First-principles data

At the LDA level, the point defect S_Te (next to 3 Sb) in BiSb2Te3 (space group P-3m1, No. 164) (substitution level 1/24) (remark: doubtful: it includes the strain energy of another functional's geometry) shows a substitution energy of -0.04 eV.

According to PBEsol, the (001) surface of Y4ScAs5 (space group I4/m) (8.5 Å film) has a density of states within about 0.2 eV of the Fermi energy of 0.109 states/eV per atom.

At the HISS level, Zr2N2O (space group I4/mmm, No. 139) shows a computed bandgap energy of 3.34 eV.

At the r2SCAN level, the (11-20) surface of In2AuCoSb2 (space group R-3m) (4.4 Å film) shows a specific surface energy of 0.67 J/m^2.

According to r2SCAN, RuCo5Ni4 (space group Pm) has a density of states within about 0.4 eV of the Fermi energy of 0.742 states/eV per atom, a spin polarisation in the vicinity of the Fermi level of -51.60 % and a highest spin magnetic moment among all atomic sites of 1.992 Bohr magnetons.

According to TM, Fe substituting for Ir (site 3 of 3) in Zr2Ir3Ni3 (space group Pmmm) (16.7% Fe) has a density of states within about 0.4 eV of the Fermi energy of 0.666 states/eV per atom, a spin polarisation in the vicinity of the Fermi level of -20.33 %, a total magnetic moment per cell of 4.589 Bohr magnetons and a highest spin magnetic moment among all atomic sites of 2.460 Bohr magnetons.

At the HSE06 level, the point defect Cr_Al in Al6Ge5 (space group R-3c, No. 167) (substitution level 1/24) (remark: doubtful: the moment doesn't fit the electron count, so bands are partly filled on this k-mesh) shows a total magnetic moment per cell of 3.5 Bohr magnetons and a highest spin magnetic moment among all atomic sites of 3.669 Bohr magnetons.

At the r2SCAN+rVV10 level, the point defect Vac_Ir× (next to 8 Al, 3 Cu and 3 Ir) in IrNi2CuAl4 (space group Pmm2, No. 25) (supercell size: 32 atoms) shows a density of states within about 0.4 eV of the Fermi energy of 0.321 states/eV per atom.

At the HSE12s level, the (001) surface of Sc3BiTe2 (space group Immm) (12.4 Å film) shows a density of states within about 0.2 eV of the Fermi energy of 0.678 states/eV per atom.

According to MACE-MPA-0 (machine-learned potential), Bi substituting for V in V2AlC MAX phase (space group P63/mmc) (1 in 16) has a substitution energy of 5.17 eV.

According to HSE06, the point defect Br_C in perovskite Ti3AlC (Br doping level: 25%) has a density of states within about 0.4 eV of the Fermi energy of 0.524 states/eV per atom.

At the r2SCAN+D3(BJ)-ATM level, Re substituting for Lu in fergusonite LuNbO4 (space group C2/c) (1 in 4) (remark: doubtful: the result may have an error that comes from the set-up or the analysis) shows a highest spin magnetic moment among all atomic sites of 1.234 Bohr magnetons.

According to HSE12, the Cs5AuBr4(001) surface (space group I4/mmm, No. 139) (18.0 Å thick) has an electron affinity χ of 1.53 eV.

According to OFR2, the point defect Mo_i× in Ta3MoS7Se (space group R3m, No. 160) (36-atom cell, chemical potentials of the pure elements) (remark: doubtful: it includes the strain energy of another functional's geometry) has a formation enthalpy of 1.32 eV.

According to TM, the point defect Vac_Te× in TaW3Se6Te2 (space group P-6m2, No. 187) (supercell size: 36 atoms) has a density of states within about 0.4 eV of the Fermi energy of 0.230 states/eV per atom.

At the r2SCAN+rVV10 level, the point defect Ga_Sn in TlSnCl3 (space group R-3, No. 148) (substitution level 1/6) (remark: doubtful: it includes the strain energy of another functional's geometry) shows a substitution energy of 1.13 eV.

At the HSE06 level, a neutral Sb vacancy (next to 6 Sb) in SnSb3 (space group Pmm2) (32-atom cell, Sn-rich) (remark: doubtful: it includes the strain energy of another functional's geometry) shows a formation enthalpy of 1.41 eV.

According to MS1, the MnFe2Pt(100) surface (space group I4/mmm, No. 139) (7.2 Å thick) (remark: not the ground state) has a net magnetization of 2.47 Bohr magnetons per atom.

At the HSEsol level, ScInS3 (space group P21/m, No. 11) shows a computed Eg (direct) of 2.834 eV and a harmonic average of the effective mass of holes over crystal directions of 0.689 mₑ.

According to rev-vdW-DF2, the point defect Vac_Mo× (site 5 of 6) in NbMo11Al4 (space group Amm2, No. 38) (32-atom cell, chemical potentials of the pure elements) (remark: doubtful: it includes the strain energy of another functional's geometry) has a formation enthalpy of 3.65 eV.

At the HSE06 level, the (100) surface of NbCoP (space group Pnma) (9.1 Å film) (remark: doubtful: it includes the strain energy of another functional's geometry) shows a specific surface energy of 2.93 J/m^2.

According to r2SCAN, K4I3Cl (space group Pm-3m, No. 221) has an incompressibility of 13 GPa.

According to LDA, the (010) surface of TaW3 (space group Immm) (6.7 Å film) (remark: doubtful) has a density of states within about 0.2 eV of the Fermi energy of 0.931 states/eV per atom.

At the LDA level, a neutral Ag-on-Sb antisite in Ba3AgSb2O9 (space group P-3m1) (45-atom cell, from the pure elements) (remark: doubtful: it includes the strain energy of another functional's geometry) shows a formation enthalpy of 4.39 eV.

At the HISS level, SrPtO3 (space group R-3, No. 148) shows a computed Eg (direct) of 4.057 eV.

According to r2SCAN+SOC, the TaMoSi(10-10) surface (space group P-62m, No. 189) (6.0 Å thick) has a density of states within about 0.2 eV of the Fermi energy of 0.592 states/eV per atom.

At the HSE06 level, the point defect N_i× in CaAu2Zn5 (space group Immm, No. 71) (supercell size: 24 atoms) shows a density of states within about 0.4 eV of the Fermi energy of 0.299 states/eV per atom.

At the SOGGA level, Sc substituting for Nb in Nb2Cr3Fe (space group R-3m) (1 in 8) (remark: doubtful: it includes the strain energy of another functional's geometry) shows a substitution energy of 0.23 eV.

According to LDA, the CsBr3(11-20) surface (space group R-3m, No. 166) (16.0 Å thick) has a valence band maximum below the vacuum level of 6.43 eV.

According to r2SCAN, ZrAuGe2 (space group P4/nmm, No. 129) (remark: doubtful: it includes the strain energy of another functional's geometry) has a ΔEf of -0.43 eV per atom.

According to HSE06, the CaScZnGa(110) surface (space group F-43m, No. 216) (4.9 Å thick) has a work function Φ of 2.79 eV.

According to r2SCAN, a neutral Se interstitial in Na2CdSiSe4 (space group I-42m) (32-atom cell) has a maximum host-atom displacement of 0.704 Å.